Computed values

[r2SCAN] Sc-Co compound ScCo5 in Cmmm: volume = 13.0 A^3/atom